Simulation summary

Task: estimate the PBEsol+SOC result for YTiInGa (#216) (remark: not the ground state).
Answer: magnetic moment 0.27 μ_B/atom